Calculated properties

crystal, space group, method, remark, result
AgBi2SbS5, Cmc21, r2SCAN shifted to the HSE06 gap with spin–orbit coupling, -, computed optical absorption onset relative to Eg 0.11 eV; energy at which direct absorption first reaches 10 per micrometre 1.74 eV; α at 589 nm (direct transitions only) 24 per μm; ideal PCE at 0.5 μm absorber thickness (direct transitions only) 23.6 %
YAu2In3, Pmc21, r²SCAN, -, bandwidth of hyperbolic dispersion 0.00 eV; ⟨ε2^inter⟩ (800–2500 nm) 62
Zr2PtZn16, R3m, r²SCAN, -, orbital-resolved DOS at EF for Zr 4d (eV⁻¹ per Zr atom) 1.14; orbital-resolved DOS at EF for Pt 5d (eV⁻¹ per Pt atom) 0.23; orbital-resolved DOS at EF for Zn 3d (eV⁻¹ per Zn atom) 0.007
C2H6Br2SSe, P21/c, r2SCAN+rVV10, -, energy separation between the two highest valence bands 0.00 eV
CaYb(CN2)Cl2, Cm, r2SCAN shifted to the HSE06 gap, -, refractive index extrapolated to infinite wavelength 1.88; electronic part of the relative permittivity (εel) 3.53; refractive index n (λ = 589 nm) 1.95; long-wavelength birefringence 0.241; birefringence (λ = 589 nm) 0.261; Abbe number (νd) 15
Ca3AuGa3Ge2, P-62m, r²SCAN, -, volume-normalised absorption cross-section of a small spherical particle in water over 400–700 nm 13 μm²/μm³; volume-normalised absorption cross-section of a small spherical particle in water over 700–1350 nm 3.0 μm²/μm³
Ti6PdSe2, P-62m, r²SCAN, -, bare Drude plasma energy 2.70 eV; minimum Drude plasma frequency over polarization directions 1.48 eV; lowest-energy plasmon 6.24 eV; negative of the ratio of the real to the imaginary part of the permittivity at 633 nm 0.17; fraction of incident sunlight absorbed by an opaque specimen 39 %; visible light transmission (VLT) through a 10 nm film 21 %
Y3PtAu2In3, P-62m, r²SCAN, "metallic, and in good metals electrons carry most of the heat", bulk-to-shear modulus ratio 2.10; P-wave velocity VP 4.06 km/s; speed of sound (transverse waves) 2.19 km/s; average sound velocity 2.45 km/s; Debye temperature θD 258 K; glass limit of κ_lat 0.59 W/(m K)
L12 LuPt3, Pm-3m, r²SCAN, -, occupation n_5d per Lu atom 2.3; band center ε_5d − EF of occupied Lu states -3.48 eV; occupation n_4f per Lu atom 14; band center ε_4f − EF of occupied Lu states -3.87 eV; occupation n_5d per Pt atom 8.9; band center ε_5d − EF of occupied Pt states -3.13 eV
Tl4Cd3F10, I4/mmm, r2SCAN shifted to the HSE06 gap, -, ordinary refractive index at 589 nm 1.81; real part of the refractive index for E ∥ c at 589 nm 1.82
MnPdSb6, C2/m, r2SCAN+rVV10, -, occupation n_3d per Mn atom 5.7; band center ε_3d − EF of occupied Mn states -3.20 eV; occupation n_4d per Pd atom 9.2; band center ε_4d − EF of occupied Pd states -4.13 eV; occupation n_5s per Sb atom 1.7; band center ε_5s − EF of occupied Sb states -9.59 eV
Pr2Bi, I4/mmm, r2SCAN+rVV10, -, ⟨ε2^inter⟩ (800–2500 nm) 22